compound & case & functional & remark & result \\
\hline
dried amorphous SiO$_2$ with 1.4 × 10¹⁴ free OH/cm² and strained, exposed surface Si & reaction [C6H5N]H* + Ru(EtCp)2 → [C6H5N]Ru(EtCp)* + EtCpH (Ru(EtCp)2 = bis(ethylcyclopentadienyl)ruthenium) at a full inhibitor layer of aniline (bound by aniline → C6H6N* + H*; 1.4 per nm²), supercell area of 1.45 nm² & r2SCAN+rVV10 & one patch of a glass that a learned potential made; the slab has a lower form & Bader atomic charge of the N atom taking part in the reaction, at the transition state -1.60 e; Bader atomic charge of the H atom taking part in the reaction, at the transition state 0.34 e; Bader atomic charge of the Ru atom taking part in the reaction, at the transition state 0.74 e; Bader atomic charge of the C atom taking part in the reaction, at the transition state -0.17 e \\
bare Cu(111) & reaction [C3H2N2]H* + HfCl4 → [C3H2N2]HfCl3* + HCl at a full inhibitor layer of imidazole (bound by imidazole → C3H3N2* + ½ H2; 6.1 per nm²), 1.48 nm² cell & r2SCAN+rVV10 & - & Bader atomic charge of the N atom taking part in the reaction, at the transition state -1.26 e; Bader atomic charge of the H atom taking part in the reaction, at the transition state 0.39 e; Bader atomic charge of the Hf atom taking part in the reaction, at the transition state 2.40 e; Bader atomic charge of the Cl atom taking part in the reaction, at the transition state -0.39 e \\
aminated m-HfO$_2$(001) slab carrying bridge-bonded NH$_2$ (3.8 nm⁻²) and bridge-bonded OH (3.8 nm⁻²) & reaction N-H* + HfCl4 → N-HfCl3* + HCl, supercell area of 1.06 nm² & r2SCAN+rVV10 & the slab has a lower form & Bader atomic charge of the N atom taking part in the reaction, at the transition state -1.56 e; Bader atomic charge of the H atom taking part in the reaction, at the transition state 0.37 e; Bader atomic charge of the Hf atom taking part in the reaction, at the transition state 2.54 e; Bader atomic charge of the Cl atom taking part in the reaction, at the transition state -0.46 e \\